DFT results

crystal	symmetry	case	method	remark	result
a free-standing (100) film of 6 cation layers cut from antipolar orthorhombic (Pbca) ZrO2	-	indexed on a 10.1 × 5.3 × 5.1 Å cell, with 1 NH3 taken up on each face per 27 Å² cell	HSE06 on r2SCAN+rVV10 geometries	not checked against measurements	surface energy (mean of both faces, relative to the crystal and free NH3 at 0 K) 0.98 J/m²; energy relative to the bulk monoclinic (P21/c) phase and free NH3 at 0 K 328.2 meV per cation; energy of the crystal that it was cut from relative to the bulk monoclinic (P21/c) phase 55.1 meV per cation; energy change from the bare film (per NH3 taken up, negative if favorable) -1.288 eV
rutile cell of 8 TiO₂ formula units in which 4 Ga and 4 Sb occupy Ti sites	-	stress-free P-421m cell, most stable ordering found, in the frame of the ideal rutile cell with a ≤ b	r2SCAN+rVV10	not checked against measurements	lattice constant a 4.597 Å; lattice constant b 4.597 Å; lattice constant c 3.050 Å; volume per formula unit 32.23 Å³
gaseous i-C3F7OCH3⁺	-	doublet, cation of: heptafluoroisopropyl methyl ether	ωB97X-D3(BJ)	-	Hirshfeld spin population on the CH3 group 0.11; Hirshfeld spin population on the O atom 0.43; lowest Hirshfeld spin population on one C atom that bears no H 0.08; highest Hirshfeld spin population on one C atom that bears no H 0.09; lowest Hirshfeld spin population on one F atom 0.02; highest Hirshfeld spin population on one F atom 0.03
an intermediate of the gas-phase ligand exchange TaI5 + Al(CH3)2Cl → TaClI4 + Al(CH3)2I	-	singlet, with both the old and the new bonds	ωB97X-D3(BJ)	-	entropy at 298 K and 1 bar relative to the separated reactants -186.7 J/(mol K); total Hirshfeld charge on the first reactant's atoms 0.07 e
bare Mo(110) surface	-	surface Mo atom (bonded to 10 Mo, and to C and 2 O of the adsorbate; 0.1 Å above the adsorbate-free surface's top heavy atom) beside intact adsorbed CO2, areal coverage of 0.89 per square nanometer	r2SCAN ΔSCF on r2SCAN+rVV10 geometries	at best metastable, as a reacted form is lower	core-level Mo 3d5/2 binding energy (from the Fermi level, calibrated to one measured line) 227.93 eV; core-level Mo 3d5/2 binding-energy shift (relative to the substrate's own line) 0.03 eV; initial-state part of the Mo 3d5/2 shift (relative to the substrate's own line) 0.14 eV; final-state (screening) part of the Mo 3d5/2 shift (relative to the substrate's own line) -0.11 eV
the gas-phase dissociative electron attachment e⁻ + RuCl3(NH2) → RuCl3 + NH2⁻	-	-	B2GP-PLYP-D3(BJ)//ωB97X-D3(BJ)	not checked against measurements	thermochemical threshold energy at 0 K 2.04 eV
H2O2 adsorbed on Rh(111) precovered with 6.0 CH3C per nm²	-	1.01 nm² cell	optB88-vdW//rev-vdW-DF2	the same calculation in rev-vdW-DF2 missed its lab check on clean surfaces	adsorption energy (negative if bound) -0.74 eV
(121) twin plane in monoclinic HfO₂	-	-	HSE06	not checked against measurements	grain boundary energy 1.456 J/m²
gaseous BHEt⁺	-	singlet, cation of: ethylhydridoboron	ωB97X-D3(BJ)	-	zero-point energy 2.044 eV
CsCl-type OsAl(110) roughened by a half-monolayer strip of its own atoms between two straight steps	-	terrace width of about 12.7 Å, 76 Å² surface unit cell	LAK + Boltzmann transport	the same calculation in r2SCAN missed its lab check on pure metals; the bare face reconstructs in a wider cell	diffuseness 1 - p of electron scattering (share of drift momentum lost, 0 if specular) 0.681; added resistivity times thickness per surface of a thick film (averaged over current directions) 7.54 μΩ cm nm; added resistivity times thickness per surface of a thick film (current along [001], parallel to the steps) 1.69 μΩ cm nm; added resistivity times thickness per surface of a thick film (current along [1-10], across the steps) 13.38 μΩ cm nm
beta-Si3N4	P63/m	2c (on the threefold axis) N site	HSE06	-	distance from N to Si (the 3 nearest Si) 1.73 Å; stretching force constant between N and Si (the 3 nearest Si) 16.6 eV/Å²
a Mo vacancy in a stack of amorphous Al2O3 between Mo(110) electrodes with 6.2 more O per nm²	-	in the electrode's outer plane at interface 1, at a site bonded to 6 Mo + 3 O, 8.9×10¹³ per cm²	HSE06	one site in one model; only its sign was checked against measurements	shift of the electron barrier (positive if the effective work function rises) 0.23 eV
Si₀.₅Ge₀.₅(100)-(2×1) slab whose dimer atoms each carry one H	-	F atom (bonded to Si of the surface; F-surface Si 1.62 Å; one of 2 alike) of reacted ClF3 (split into Cl (on Si) and 3 × F (on Si)), areal coverage of 0.82 per square nanometer	PBEsol ΔSCF on r2SCAN+rVV10 geometries	one random arrangement of the alloy; other products may be lower	core-level F 1s binding energy (from the vacuum level of the adsorbate-free surface, calibrated to one measured line) 690.12 eV
gas-phase reaction GeH3(CF3) → GeH2 + CHF3	-	-	CCSD(T)//PBE0-D3(BJ)	the same calculation in ωB97M-V missed its lab check	activation enthalpy at 298 K (one step) 250.4 kJ/mol
TaF₂* → TaF* + F* on the N-terminated ε-TaN(10-11) surface	-	-	rev-vdW-DF2	this method puts whole depositions too far uphill	reaction energy (each species adsorbed separately) -0.15 eV
N on O's site in amorphous In-Ga-Zn oxide (In:Ga:Zn = 2:1:1)	-	charge -1, as a nitride ion, with N bonded to Zn at 1.90 Å, Zn at 1.92 Å, In at 2.11 Å, In at 2.14 Å	r²SCAN	a learned potential made the glass	highest harmonic wavenumber of the defect's atoms, with the host held 660 cm-1; Bader charge of that N -1.49 e
CH₃CH(CH₃)NCHCH₃ on the Al-terminated (001) surface of θ-phase CuAl₂	-	-	r2SCAN+rVV10//rev-vdW-DF2	the same calculation in rev-vdW-DF2 missed its lab check	adsorption energy (negative if bound) -2.39 eV; formation energy (against CH4(g), NH3(g) and H2(g)) 2.73 eV
an isolated pair of neutral Ar and Fe atoms	-	lowest electronic state found, relative to the separate atoms	scalar-relativistic MP2	not checked against measurements; less sure, as one determinant describes the pair poorly	interaction energy (1.5 Å apart) 8.806 eV; interaction energy (2.2 Å apart) 1.144 eV
amorphous-phase Ti₄₂C₁₇N₄₁	-	spin-restricted, neighbours counted up to 0.45 Å beyond the summed covalent radii	r²SCAN	a learned potential made the glass	mean number of N neighbours of Ti 4.38; mean number of Ti neighbours of Ti 8.33
free pair of neutral iron and thallium atoms	-	lowest-energy state found, zero impact parameter, as a function of c.m. collision energy	scalar-relativistic CCSD(T)	not checked against measurements; less sure, as one determinant describes the pair poorly	distance of closest approach (at 300 eV) 0.890 Å
pristine W(110)	-	reaction HfCpCl3 → Hf(C5H5)Cl2* + Cl* (HfCpCl3 = trichloro(cyclopentadienyl)hafnium) at a full inhibitor layer of acetylacetone (enol) (bound by Hacac → C5H7O2* + ½ H2; 2.7 per nm²), less one molecule per cell,, 1.48 nm² of surface per supercell	r2SCAN+rVV10	-	reacting Hf-Cl distance at the transition state 3.24 Å; reacting Hf-W distance at the transition state 2.90 Å; reacting Cl-W distance at the transition state 2.90 Å
amorphous SiO₂ sandwiched between W(110) electrodes with 1.8 additional O atoms/nm²	-	O atom (bonded to 3 W at 2.00 to 2.12 Å; 1.1 Å outside the electrode's outer plane) in a stack	LAK ΔSCF on r2SCAN geometries	atoms' shifts narrowly missed their lab check; one small model of the interface; the stack has a lower, rebuilt form; the oxide's binding energies are probably too high	core-level O 1s binding energy (from the Fermi level, calibrated to one measured line) 530.46 eV
H/Si(100)-(2×1) (two H per dimer, one on each atom)	-	one impact of a neutral 25 eV Ar atom, incident along the normal, on a line that passes 0.35 Å from H 1.4 Å above the top and 0.28 Å from Si at the top, slab at 0 K	r2SCAN molecular dynamics	one trajectory, not a mean	greatest depth of the Ar (below the host's highest atom, negative above it) -0.42 Å; closest approach of the projectile to any H atom 1.63 Å; closest approach of the projectile to any Si atom 1.61 Å; greatest recoil energy of any of the slab's Si atoms 13.46 eV; greatest recoil energy of any of the slab's H atoms 2.90 eV
N-Si2 dangling bond near the polar Al₀.₂₅Ga₀.₇₅N/Si₃N₄ interfaces	-	2.4 Å into the amorphous Si3N4 from interface 2, the N face, (000-1), of Al0.25Ga0.75N against Si3N4, total charge 0, reaction: N• + H2 → N-H + H	r2SCAN + harmonic transition-state theory	one path at one site in one model; an end point may not be fully relaxed; the end differs between HSE06 and r2SCAN; only H's modes are counted; no tunnelling; not checked against measurements	kinetic isotope effect on the reverse rate, hydrogen over deuterium (at 125 °C) 3.5; kinetic isotope effect on the reverse rate, hydrogen over deuterium (at 400 °C) 2.3
low-density a-InGaZnO₄ (ρ = 5.24 g/cm³)	-	O atom (neighbours Ga at 1.84 Å (which has 4 O), Zn at 1.92 Å (4 O), In at 2.33 Å (4 O); 3.23 Å from the defect) at an O vacancy (charge +1; the missing O was bonded to 1 In, 1 Ga and 2 Zn; nearest metals In at 1.9 Å, Zn at 2.3 Å, Zn at 2.4 Å, Ga at 2.7 Å and Zn at 3.6 Å)	LAK on r2SCAN geometries	a learned potential made the glass; this form is never the stable one in HSE06	net s spin on the atom (in its PAW sphere) 0.007 electrons; net p spin on the atom (in its PAW sphere) 0.067 electrons
gas-phase reaction NbHCl4 → NbCl3 + HCl	-	-	ωB97M(2)//ωB97M-V	not checked against measurements; the products need a change of spin	activation enthalpy at 298 K (one step) 176.4 kJ/mol
low quartz (silica)	-	Nb substitutional on Si (NbSi), charge +1, atom: Si with 4 O at 1.60 to 1.66 Å, 3.3 Å from the defect	r2SCAN ΔSCF	such values missed their lab check; the frozen core may make Si's shifts 10 to 20% too large	core-level Si 2p binding-energy shift (relative to the perfect crystal) 0.88 eV; initial-state part of the Si 2p shift (relative to the perfect crystal) 1.02 eV; final-state (screening) part of the Si 2p shift (relative to the perfect crystal) -0.14 eV
reaction Ti(N(CH3)2)4(g) + 3 Al(C2H5)3(g) → Al3Ti(s) + 4 CH3NCH2(g) + 9 C2H4(g) + 13/2 H2(g)	-	-	RPBE//rev-vdW-DF2	this method missed its lab check, putting depositions too far uphill	electronic reaction energy 10.93 eV; reaction free energy with each gas at 1 bar (200 °C) -0.68 eV; reaction free energy with each gas at 1 bar (300 °C) -2.70 eV; reaction free energy with each gas at 1 bar (400 °C) -4.71 eV
MoO2Cl2 adsorbed on Ru(0001), with a quarter layer of O in hcp hollows (2×2)	-	coverage 0.99 per nm², reacted: split into MoO2Cl (on O and Ru) and Cl (on Ru), 1 Mo-Cl bond opened	r2SCAN+rVV10	not checked against measurements; other products may be lower	reactive adsorption energy from the gas (negative if exothermic) -2.73 eV
the gas-phase reaction TiCp2Cl2 + HF → TiCpFCl2 + CpH	-	-	transition-state theory on r2SCAN-D4//PBE0-D3(BJ)	not checked against measurements; the barrier from the reactants' complex may be much higher	log10 of the rate per molecule in s⁻¹ under 100 Pa of the co-reactant (200 °C) -7.9; log10 of the rate per molecule in s⁻¹ under 100 Pa of the co-reactant (300 °C) -6.1; log10 of the rate per molecule in s⁻¹ under 100 Pa of the co-reactant (400 °C) -4.7
I adsorbed on clean Ir(111), coverage 11.8 nm⁻²	-	periodic surface cell, 0.76 nm² in area	r2SCAN+rVV10	a rebuilt layer, which a real surface needn't reach; from a provisional projection	mean ICOHP of the intact back bonds to Ir before the modification (surface Ir bonded to 1 I of the added atoms) -1.53 eV; mean ICOHP of the intact back bonds to Ir after the modification (surface Ir bonded to 1 I of the added atoms) -1.52 eV
substitutional I on the S site in freestanding 1T-HfS₂ monolayer	-	-	r2SCAN+rVV10	-	most stable charge with Fermi level in mid gap 1 e